Computed values

compound	space group	system	experiment	method	remark	result
wurtzite gallium mononitride	-	Ni at an interstitial site (Ni_i), in its lowest form at each charge	-	r2SCAN	not checked against measurements	(+/0) charge transition level above the VBM 1.47 eV; d(ET − EV)/dp, +1/0 level 7 meV/GPa; pressure coefficient of EC − ε(+1/0) 29 meV/GPa
Al7BN8	Cm, monoclinic	Mg at an interstitial site (Mg_i), an ordered alloy	-	r²SCAN with HSE06 band edges	a lower state may be missing; the guest may have taken a host atom's site; the carriers may be the host's own; the host's gap may be too narrow	(2+/+) charge transition level above the VBM 2.90 eV; (2+/+) charge transition level below the CBM 2.19 eV; (+/0) charge transition level above the VBM 3.17 eV; (+/0) charge transition level below the CBM 1.91 eV
single aluminum atom adsorbed on a suspended InSe monolayer	-	-	-	r²SCAN+rVV10	such values missed their lab check	(2+/+) charge transition level above the VBM -0.30 eV; (2+/+) charge transition level below the CBM 2.37 eV; absolute (+2/+1) transition level (vacuum level = 0) -6.57 eV
diamond-cubic germanium	Fd-3m, cubic	substitutional Ba (Ba_Ge)	-	G0W0 from r²SCAN + r²SCAN relaxation energies	an unsure finite-size correction; not converged with the cell's size; spin-orbit coupling matters here, and is left out; a charge may not be stable; not checked against measurements	(0/-) charge transition level above the VBM 0.46 eV
monoclinic hafnium(IV) oxide	-	B substitutional on Hf (B_Hf), net spin 1 μB at charge 0 and 0 μB at charge -1	-	HISS	it has rearranged away from the named sites; this method missed its lab check	(0/-) charge transition level above the VBM 1.36 eV; (0/-) charge transition level below the CBM 5.22 eV
zinc-blende AlP	F-43m	interstitial Ti	-	r²SCAN with HSE06 band edges	a lower state may be missing; less sure for a partly filled d or f shell	(2+/+) charge transition level above the VBM 0.85 eV; (2+/+) charge transition level below the CBM 1.43 eV
baddeleyite (zirconium(IV) oxide)	-	N at an interstitial site (N_i), in its lowest form at each charge	-	r2SCAN	not checked against measurements	(+/-) charge transition level above the VBM 1.76 eV; d(ET − EV)/dp, +1/-1 level 15 meV/GPa; pressure coefficient of EC − ε(+1/-1) -14 meV/GPa
O_i defect in amorphous Ga-Zn oxide, cation ratio Ga:Zn = 2:1	-	at a site where it rests at charge 0 as a peroxide ion, with O bonded to Ga at 1.94 Å, Ga at 1.96 Å, and O bonded to Ga at 1.89 Å, Zn at 2.33 Å	-	r2SCAN	a learned potential made the glass; not checked against measurements, and a related check on crystals missed; one site in one model	(0/2-) charge transition level above the VBM 0.14 eV
single gallium atom adsorbed on a suspended GaTe monolayer	-	-	-	HSE06	depends on the cell's size; such values missed their lab check	(0/-) charge transition level above the VBM 2.28 eV; (0/-) charge transition level below the CBM -0.11 eV; absolute (0/-1) transition level (vacuum level = 0) -3.45 eV
interstitial Se inside the layer in free-standing monolayer MoSSe (Janus 2H)	-	-	-	r²SCAN+rVV10 with spin–orbit coupling	the same atoms are lower as another defect; such values missed their lab check	(2+/+) charge transition level above the VBM -0.31 eV; (2+/+) charge transition level below the CBM 1.91 eV; absolute (+2/+1) transition level (vacuum level = 0) -6.12 eV; (+/0) charge transition level above the VBM 0.35 eV; (+/0) charge transition level below the CBM 1.25 eV; absolute (+1/0) transition level (vacuum level = 0) -5.47 eV
diarsenic triselenide	C2/m, monoclinic	W substitutional on As (W_As), on the 4i site with 6 Se neighbours at a mean 2.68 Å	-	r²SCAN+rVV10 with HSE06 band edges	spin-orbit coupling matters here, and is left out; less sure for a partly filled d or f shell; this method missed its lab check	(3+/+) charge transition level above the VBM 0.39 eV; (3+/+) charge transition level below the CBM 0.67 eV
excess Ni atom in non-crystalline Al2O3	-	mean over cells' lowest sites	-	r2SCAN	not checked against measurements; a learned potential made the glass	(2+/+) charge transition level above the VBM 2.00 eV; (+/0) charge transition level above the VBM 3.16 eV; (0/-) charge transition level above the VBM 4.02 eV
excess Zn atom in non-crystalline Si4O5N2	-	mean over cells' lowest sites	-	r²SCAN+rVV10 on r²SCAN geometries	not checked against measurements; a learned potential made the glass; charge or spin leaves the guest in some cells	(2+/+) charge transition level above the VBM 1.28 eV; (+/0) charge transition level above the VBM 1.71 eV
alpha-aluminium trifluoride	-	W substitutional on Al (W_Al)	-	DD-RSH-CAM	spin-orbit coupling matters here, and is left out; less sure for a partly filled d or f shell; the host's gap may be too wide	(2-/4-) charge transition level above the VBM 15.11 eV; (2-/4-) charge transition level below the CBM 0.40 eV
diamond cubic elemental silicon	-	W at an interstitial site (W_i), in its lowest form at each charge	Si (Fd-3m): defect level above the valence band 0.4 eV (for W, donor, interstitial W, DLTS)	HSE06	-	(+/0) charge transition level above the VBM 0.36 eV; d(ET − EV)/dp, +1/0 level -15 meV/GPa; pressure coefficient of EC − ε(+1/0) -3 meV/GPa
zinc-blende InSb	F-43m	Hf on In's site	-	HSE06 + a hydrogenic model with r²SCAN's band mass	an unsure finite-size correction; spin-orbit coupling matters here, and is left out; less sure for a partly filled d or f shell; this method missed its lab check	(+/0) charge transition level above the VBM 0.36 eV; (+/0) charge transition level below the CBM 0.00 eV
Si2ON2	Cmc21	interstitial Ru	-	DD-RSH-CAM	a lower state may be missing; less sure for a partly filled d or f shell; the host's gap may be too wide; this method missed its lab check	(2+/+) charge transition level above the VBM 2.59 eV; (2+/+) charge transition level below the CBM 5.51 eV; (-/2-) charge transition level above the VBM 5.79 eV; (-/2-) charge transition level below the CBM 2.32 eV
Pd on Mo's site in free-standing monolayer 2H-MoTe2	-	-	-	rev-vdW-DF2	its spin or shape changed in this method; such values missed their lab check	(+/0) charge transition level above the VBM 0.20 eV; (+/0) charge transition level below the CBM 0.91 eV; absolute (+1/0) transition level (vacuum level = 0) -4.88 eV; (0/-) charge transition level above the VBM 0.82 eV; (0/-) charge transition level below the CBM 0.29 eV; absolute (0/-1) transition level (vacuum level = 0) -4.26 eV
Al_W point defect in suspended monolayer 2H-WS2	-	-	-	HSE06	such values missed their lab check	(0/-) charge transition level above the VBM 1.26 eV; (0/-) charge transition level below the CBM 1.10 eV; absolute (0/-1) transition level (vacuum level = 0) -4.86 eV; (-/2-) charge transition level above the VBM 2.24 eV; (-/2-) charge transition level below the CBM 0.12 eV; absolute (-1/-2) transition level (vacuum level = 0) -3.88 eV
2H-molybdenum(IV) selenide	-	Zr substitutional on Mo (Zr_Mo)	-	DD-RSH-CAM	less sure for a partly filled d or f shell; a lower state may be missing	(0/-) charge transition level above the VBM 0.28 eV; (0/-) charge transition level below the CBM 1.10 eV
alpha-aluminum(III) oxide	-	H at an interstitial site adjacent to a N substitutional on O (H_i–N_O), in its lowest form at each charge	-	r2SCAN	not checked against measurements	(+/0) charge transition level above the VBM 0.36 eV; d(ET − EV)/dp, +1/0 level -7 meV/GPa; pressure coefficient of EC − ε(+1/0) 56 meV/GPa
substitutional S on the Hf site in freestanding 1T-HfS2 monolayer	-	-	-	HSE06	such values missed their lab check	(2+/0) charge transition level above the VBM -0.04 eV; (2+/0) charge transition level below the CBM 2.22 eV; absolute (+2/0) transition level (vacuum level = 0) -7.09 eV; (0/2-) charge transition level above the VBM 1.93 eV; (0/2-) charge transition level below the CBM 0.26 eV; absolute (0/-2) transition level (vacuum level = 0) -5.13 eV
fluorite calcium difluoride	-	O substitutional on F (O_F), in its lowest form at each charge	-	HSE06	a doubtful state; not checked against measurements	(+/0) charge transition level above the VBM 2.21 eV; d(ET − EV)/dp, +1/0 level -34 meV/GPa; pressure coefficient of EC − ε(+1/0) 110 meV/GPa
β-carborundum	-	O substitutional on C (O_C), in its lowest form at each charge	-	HSE06	not checked against measurements	(2+/+) charge transition level above the VBM 1.97 eV; d(ET − EV)/dp, +2/+1 level 3 meV/GPa; pressure coefficient of EC − ε(+2/+1) -5 meV/GPa
alpha-quartz silicon(IV) oxide	P3221, trigonal	Ga substitutional on Si (Ga_Si), in its lowest form at each charge	-	HSEsol	not checked against measurements	(+/0) charge transition level above the VBM 0.14 eV; d(ET − EV)/dp, +1/0 level 16 meV/GPa; pressure coefficient of EC − ε(+1/0) 88 meV/GPa
Pd adatom defect in free-standing monolayer MoS2 (2H phase)	-	-	-	HSE06	such values missed their lab check	(+/0) charge transition level above the VBM -0.01 eV; (+/0) charge transition level below the CBM 2.24 eV; absolute (+1/0) transition level (vacuum level = 0) -6.39 eV
an extra Sc atom in hydrogenated amorphous silicon carbonitride (SiCN:H) with 39% H	-	mean over cells' lowest sites	-	r2SCAN	not checked against measurements; the glass is a bond-switching model	(3+/+) charge transition level above the VBM 0.06 eV; (+/0) charge transition level above the VBM 2.65 eV
zinc-blende indium monoarsenide	-	Sr substitutional on In (Sr_In)	-	r²SCAN+rVV10 with HSE06 band edges	spin-orbit coupling matters here, and is left out; this method missed its lab check	(0/-) charge transition level above the VBM 0.29 eV; (0/-) charge transition level below the CBM 0.13 eV
Cu on Sn's site in free-standing monolayer 1T-SnS2	-	-	-	r²SCAN+rVV10	such values missed their lab check	(0/-) charge transition level above the VBM 1.08 eV; (0/-) charge transition level below the CBM 0.87 eV; absolute (0/-1) transition level (vacuum level = 0) -6.03 eV; (-/2-) charge transition level above the VBM 2.45 eV; (-/2-) charge transition level below the CBM -0.49 eV; absolute (-1/-2) transition level (vacuum level = 0) -4.67 eV
one N atom replacing one O atom in amorphous In-Ga oxide (In:Ga atomic ratio 2:1)	-	at an O site originally bonded to Ga at 1.83 Å, In at 2.11 Å, In at 2.19 Å	-	HSE06	a learned potential made the glass; not checked against measurements, and a related check on crystals missed; one site in one model	(+/-) charge transition level above the VBM 1.89 eV
bromellite (beryllium monoxide)	-	vacant O site adjacent to a vacant Be site (Vac_O–Vac_Be), in its lowest form at each charge	-	DD-r²SCAN	its two charges lie on unlike sites or axes; not checked against measurements	(-/2-) charge transition level above the VBM 7.19 eV; d(ET − EV)/dp, -1/-2 level -2 meV/GPa; pressure coefficient of EC − ε(-1/-2) 53 meV/GPa
an extra Ga atom in porous organosilicate glass (SiCOH) with two methyl groups to three Si	-	mean over cells' lowest sites	-	r²SCAN+rVV10 on r²SCAN geometries	not checked against measurements; the glass is a bond-switching model	(+/0) charge transition level above the VBM 4.14 eV